According to transition-state theory on rev-vdW-DF2//r2SCAN+rVV10, RuO4 adsorbed on NiSi(010) (bare, space group Pnma, shortest axis b) (lateral cell area: 1.13 nm²) (remark: not checked against measurements; its electronic state is in doubt; the adsorbed molecule has a nearly broken bond; the slab has a lower form) has an Arrhenius activation energy of molecular desorption at 250 °C of 6.63 eV, a log10(k_des/s⁻¹) for molecular desorption at 150 °C of -61.3, a log10(k_des/s⁻¹) for molecular desorption at 250 °C of -46.2, a log10(k_des/s⁻¹) for molecular desorption at 350 °C of -35.9 and a log10(k_des/s⁻¹) for molecular desorption at 450 °C of -28.6.
At the DFT (r2SCAN) level, an O atom (bonded to 4 In at 2.11 to 2.64 Å) in amorphous In-Ga-Zn oxide (In:Ga:Zn = 4:1:1) (defect-free, quenched sample 4) (remark: such values missed their lab check; a learned potential made the glass) shows an oxygen-17 quadrupolar coupling C_Q of -2.18 MHz and an asymmetry ηQ of the quadrupole coupling tensor of 0.55.
According to r2SCAN + spin-orbit coupling + Boltzmann transport with a constant mean free path, cubic Li2MgTl [No. 225] (at the r2SCAN equilibrium geometry) (remark: the same calculation in r2SCAN missed its lab check) has an apparent carrier concentration from the magnitude of the mean Hall coefficient at 295 K of 6.00 ×10²² cm⁻³ and a Hall mobility at 295 K normalized to a 1 nm mean free path of 0.837 cm²/(V s).
According to ωB97M-V without VV10//ωB97X-D3(BJ), gaseous SiMe2Cl2 (name: dichlorodimethylsilane) has a total dipole moment of 2.34 D.
At the PBEsol on r2SCAN geometries level, an Au atom occupying an Ta site in amorphous TaN (averaged over the different sites) (remark: not checked against measurements; a learned potential made the glass) shows an E_f of the substitutional defect relative to bulk Au and bulk Ta of 3.26 eV.
At the r2SCAN with HSE06 band edges level, a boron interstitial in alpha-AlF3 [No. 167] (remark: a lower state may be missing; an unsure finite-size correction) shows a zero-phonon line for hole capture in charge state +2 of 5.40 eV, a reorganisation energy λ for hole capture by a centre of charge +2 of 5.09 eV, a mean phonon energy Eph for capture of a hole by the +2 charge state of 74 meV, a lower bound on the Huang–Rhys factor S for hole capture in charge state +2 of 69.1 and a classical NMP hole-capture barrier (initial charge state +2) of 0.00 eV.
At the HSE06 ΔSCF on r2SCAN geometries level, an O atom (neighbours Ga at 1.84 Å (which has 4 O), Zn at 2.02 Å (4 O), In at 2.03 Å (4 O); 3.01 Å from the defect) at an O vacancy (charge 0; the missing O was bonded to 1 In and 2 Zn; nearest metals Zn at 1.7 Å, Zn at 1.7 Å, In at 2.5 Å, Ga at 3.6 Å and Zn at 3.6 Å) in a-InGaZnO4 (cooling rate 270 K/ps) (remark: not checked against measurements; a learned potential made the glass) shows an O 1s core-level binding energy shift relative to the O average in the defect-free film of 0.15 eV.
According to r2SCAN+rVV10, a wurtzite-type Al0.67Sc0.33N(0001) capacitor with Al-terminated CoAl(001) electrodes at zero bias (8 cation planes thick, ordered alloy with zigzag chains of the rarer cation, CsCl-type CoAl strained to fit the film, abrupt single-domain model, at the interface that the polarization points away from) (remark: not checked against measurements) has an areal density of N(film)–Al(electrode) contacts of 10.9 per nm², a shortest N(film)–Al(electrode) distance of 1.89 Å, an average N(film)–Al(electrode) contact distance of 1.97 Å, a number of film-to-electrode Al–Al contacts, normalised by interface area of 4.8 per nm², a nearest film aluminum to electrode aluminum distance of 2.83 Å and a mean contact length d_mean between the film's aluminum and the electrode's aluminum of 2.85 Å.
At the TASK level, an O vacancy in the near-interface region of SiO2 on polar-face 4H-SiC (2.5 Å deep in a-SiO2 on C-face 4H-SiC (000-1), interface 2, 2 Si neighbours) (remark: one site in one model; shallow levels aren't counted) shows an equilibrium charge state for EF = E_VBM of 4H-SiC of 2 e and a stable charge q for a Fermi energy at the 4H-SiC conduction-band edge of 0.00 e.
According to DFT-PBEsol, rock-salt Al0.75Sc0.25N doped with 4.17 at.% Gd (cation basis) (no applied stress, one SQS realization with cell contents Al34Sc12Gd2N48) (remark: not checked against measurements) has a unit-cell parameter a of 4.223 Å.
According to harmonic transition-state theory on rev-vdW-DF2, the elementary step CHCHO* + * → CHCO* + H* on Rh(211) (remark: this method missed its lab check on barriers) has a log10(k1/s⁻¹), forward step, T = 200 °C of 6.1, a log10(k1/s⁻¹), forward step, T = 300 °C of 7.3, a log10(k1/s⁻¹), forward step, T = 400 °C of 8.2 and a log10(k_rev/s⁻¹) at 300 °C, per site at unit coverages of 0.7.
According to ωB97M-V//ωB97X-D3(BJ), gaseous ZrMe2 (name: dimethylzirconium) (remark: the singlet is spin-contaminated, so the true gap may differ much; a ground state's spin is unsure) has an Eel(S = 0) − Eel(S = 1) of -0.01 eV.
According to hybrid DFT (HSE06), a nitrogen-on-silicon antisite defect in β-Si3N4 (charge -2, spin 1/2, about C1 symmetry, nucleus: Si with 4 N at 1.72 to 1.78 Å, 2.6 Å from the atom with the most spin) has a local spin population from Voronoi analysis of 0.009 electrons, a p contribution to the site's PAW-sphere spin magnetisation of 0.001 electrons and an atomic d spin population ρd (PAW sphere) of 0.003 electrons.
According to r2SCAN+rVV10, the reaction MoO2Cl* + H2 → MoHO2* + HCl on amorphous Ta2O5 with 4.7 OH per nm², carrying the product of O-H* + MoO2Cl2 → O-MoO2Cl* + HCl (1.27 nm² cell) (remark: one patch of a glass that a learned potential made; the precursor's own reaction is doubtful; the reference surface relaxed to a lower form; the slab has a lower form) has a partial charge of the reacting Mo atom at the transition state from Bader analysis of 2.58 e and a partial charge of the reacting Cl atom at the transition state from Bader analysis of -0.53 e.
According to transition-state theory on ωB97M-V//r2SCAN+rVV10, the reaction O-H* + Ru(cymene)(chd) → O-Ru(cymene)(chd·H)* (Ru(cymene)(chd) = (1,3-cyclohexadiene)(p-cymene)ruthenium) at a full inhibitor layer of (dimethylamino)trimethylsilane (bound by SiMe3(NMe2) + H* → SiC3H9* + C2H7N; 0.7 per nm²) on methyl-functionalized amorphous SiO2 (model of SiOCH) with 2.8 Si-CH3/nm² and 1.4 OH/nm² (1.45 nm² supercell, gas pressure 10 Pa) (remark: not checked against measurements; from a constrained structure, not a true saddle; one patch of a glass that a learned potential made; the product can fall back, so it assumes a further step that takes 1 s; the slab may have a lower form; with estimated vibrations) has a log10(net TOF / s⁻¹) at 150 °C, without competing reactions of -14.0, a log10(net TOF / s⁻¹) at 250 °C, without competing reactions of -12.2 and a log10(net TOF / s⁻¹) at 350 °C, without competing reactions of -12.5.
At the r2SCAN + spin-orbit coupling + a Boltzmann size-effect model level, CsCl-type ScRu (grain-boundary-free, perfectly rough surfaces (p = 0), orientationally averaged) (remark: not checked against measurements; its bulk resistivity comes from a calculation that missed its lab check) shows a line resistivity at 295 K (5 nm CD, aspect ratio 1) of 21.6 μΩ·cm, a line resistivity at 295 K (10 nm CD, aspect ratio 1) of 14.2 μΩ·cm, a line resistivity at 295 K (20 nm CD, aspect ratio 1) of 10.5 μΩ·cm and a line resistivity at 295 K (50 nm CD, aspect ratio 1) of 8.36 μΩ·cm.
According to LAK on r2SCAN geometries, an In atom (bonded to 6 O; 2.71 Å from the defect) at interstitial H (charge +1; as a hydroxyl; nearest metals Ga at 2.5 Å, In at 2.7 Å, Ga at 2.8 Å, In at 3.1 Å and Ga at 3.2 Å) in amorphous mixed oxide of indium, gallium and zinc in the atomic proportions 1:4:1 (remark: such values missed their lab check, which had only other elements; a learned potential made the glass) has a C_Q(¹¹⁵In) of 135 MHz.
According to r2SCAN+rVV10, an AbA BaB AcA-stacked MoS2/MoS2/WS2 heterotrilayer (bottom layer first) (bottom-up stacking notation, uppercase anions, strained into a commensurate 1×1 cell) (remark: not checked against measurements) has an a-axis lattice constant of 3.172 Å, an in-plane strain εxx = εyy of the MoS2 layer of 0.02 %, an in-plane strain εxx = εyy of the WS2 layer of -0.04 %, a per-interface interlayer cohesive energy of 22.05 meV/Å², a potential step (top vacuum minus bottom vacuum) of -22.5 mV and a vertical 2D polarization (up is positive) of -0.199 pC/m.
According to HSE06 ΔSCF on r2SCAN geometries, the sulfur–oxygen complex (S_N–O_N) in AlN (charge 0, atom: S with 4 Al at 2.19 to 2.37 Å and 1 O at 2.71 Å, part of the defect) (remark: such values missed their lab check, which had only other elements) has a S 2p core-level shift with respect to S_N in the +1 charge state of -0.82 eV.
According to DFT-PBEsol, nickel at the germanium position in zinc-blende GeSi (ordered structure, neutral charge state) (remark: rough, as its electronic state depends on the k-points; the force constants are rough) has a force constant k of the Ni–Si stretch (4 nearest Si atoms) of 7.3 eV/Å².
According to HSE06 on r2SCAN geometries, an O atom (bonded to 1 In and 3 Zn at 2.02 to 2.17 Å) (the higher in coupling of 2 such) in amorphous In-Zn oxide (In:Zn = 1:3) (defect-free, quenched sample 4) (remark: such values missed their lab check; a learned potential made the glass) has an oxygen-17 quadrupolar coupling C_Q of 3.45 MHz.
According to a collision-limit estimate on r2SCAN-D4//PBE0-D3(BJ) with Lindemann falloff, the gas-phase reaction cymene → cyclo[C(C(CH3)2)CHCHC(CH3)CHCH] + H (cymene: p-cymene) (remark: not checked against measurements) has a decadic logarithm of the maximum rate coefficient in s⁻¹ at 300 °C in 100 Pa of N2 of -13.3.
According to DLPNO-CCSD(T)/CBS//B3LYP-D4 plus ωB97M-V/SMD solvation, the NH3 + SiF(OH)3 reaction yielding HF + Si(OH)3(NH2) in water (1 M in pure H2O, no dissociation, no explicit solvent waters) (remark: checked against only a few measurements; the continuum hydrates HF too weakly) has a Gibbs free energy change for the reaction at 25 °C of 80.0 kJ/mol.
At the HSE06 on r2SCAN geometries level, an H atom (neighbours In at 1.94 Å (which has 5 O), In at 2.09 Å (5 O); nearest O at 2.64 and 2.72 Å) at an O vacancy holding two H (charge +2; as one H on metal and a hydroxyl; the missing O was bonded to 3 In and 1 Zn; nearest metals In at 2.0 Å, Zn at 2.1 Å, In at 2.3 Å, In at 2.7 Å and Ga at 3.1 Å) in amorphous mixed oxide of indium, gallium and zinc in the atomic proportions 4:2:3 (remark: such values missed their lab check, which had only other elements; a learned potential made the glass) shows a ²H NMR quadrupolar coupling parameter C_Q of -0.028 MHz and an asymmetry ηQ of the quadrupole coupling tensor of 0.74.
According to ωB97M-V/C-PCM//B3LYP-D4, the aqueous cleavage of the Hf-O bond of Hf(OH)3-OZr(OH)3 (a cluster model of doped or mixed HfO2) by H2O2 (keeping its O-O bond) (3 further explicit waters, etchant at 1 mol/L, an alternative to the lowest path found, a path on which the metal first binds the new group) (remark: this method missed its lab check; the metal has fewer neighbors than in many solids, so may react far more easily than its film; the metal may hold too few waters; ωB97M-V's barriers on metals are below measured ones; forms with a further bridge, which can be much lower, were left out) has a ΔG‡(25 °C, largest rise from reactants or any earlier minimum) of 79.8 kJ/mol.
At the r2SCAN+rVV10 level, the reaction O-SiMe3* + NH3 → O-H* + SiMe3(NH2) (inhibitor's displacement; following O-H* + SiMe3(NMe2) → O-SiMe3* + HNMe2; the grafted Si is bonded to one O of the surface) on hydroxylated α-Al2O3 substrate, (0001) face, bridging OH site density 15.3 nm⁻² (1.37 nm² slab cell) (remark: not checked against measurements) shows a reactant adsorption energy (negative if bound) of -0.50 eV, a net reaction energy including product desorption, from separated reactants to separated products of 0.58 eV, an energy change from separated reactants to products still adsorbed on the surface of -0.16 eV and an energy cost of desorbing the gaseous product from the surface of 0.74 eV.
According to DFT (r2SCAN), an O atom (bonded to 2 In and 2 Zn at 1.96 to 2.30 Å) in amorphous In-Zn oxide (In:Zn = 1:5) (defect-free, quenched sample 2) (remark: such values missed their lab check; a learned potential made the glass) has an oxygen-17 quadrupolar coupling C_Q of 1.68 MHz and an asymmetry ηQ of the quadrupole coupling tensor of 0.40.
At the r2SCAN + Boltzmann transport (3- and 4-phonon and isotope scattering) level, GaN (orientationally averaged) (remark: only informally compared with measurements) shows a lattice thermal conductivity κL at 300 K for a boundary mean free path of 20 nm of 21.3 W m-1 K-1, a lattice thermal conductivity κL at 300 K for a boundary mean free path of 100 nm of 61.5 W m-1 K-1 and a lattice thermal conductivity κL at 300 K for a boundary mean free path of 1000 nm of 148 W m-1 K-1.
According to ωB97X-D3(BJ), gaseous ZnCl(NC4H8)⁺ (doublet, cation of: chloro(pyrrolidino)zinc) has a Zn–Cl distance of 2.048 Å, a Zn–N distance of 1.905 Å and a Cl–Zn–N angle of 180 °.
According to r2SCAN ΔSCF, an O atom (of a hydroxyl; neighbours Zn at 2.02 Å (which has 4 O), Zn at 2.11 Å (5 O), Zn at 2.12 Å (4 O); H at 0.968 Å; 0.97 Å from the defect) at interstitial H (charge +1; as a hydroxyl; nearest metals Zn at 2.3 Å, Zn at 2.4 Å, Zn at 2.5 Å, Zn at 2.7 Å and Zn at 2.7 Å) in gallium zinc oxide (amorphous, 1 Ga per 5 Zn) (remark: a learned potential made the glass; includes a lasting rearrangement of the glass; without the cell's charged background, about 0.2 eV higher per unit of positive charge) has an O 1s core-level binding energy shift relative to the O average in the defect-free film of 1.29 eV.
At the HSE06 on r2SCAN geometries level, an O atom (bonded to 4 In at 2.09 to 2.21 Å) in indium zinc oxide (amorphous, 5 In per 1 Zn) (defect-free, melt-quenched sample 2) (remark: such values missed their lab check; a learned potential made the glass) shows an oxygen-17 quadrupolar coupling C_Q of 2.41 MHz.
According to HSE06 ΔSCF on r2SCAN+rVV10 geometries, a surface O atom (bonded to 2 H and Hf; donating an H bond to O; 0.1 Å above the adsorbate-free surface's top heavy atom) beside reacted ZrCl4 (split into Cl3Zr (on Hf and O) and Cl (on Hf)) on hydroxylated m-HfO2(-111) with terminal and bridging OH coverages of 2.3 and 2.3 nm⁻² (0.76 nm⁻² coverage) (remark: its lab check passed, but had no case like this; other products may be lower) has an O 1s BE (vs. E_vac of the adsorbate-free surface, one-point calibration to experiment) of 538.76 eV and an O 1s relative binding energy (substrate line set to zero) of 3.57 eV.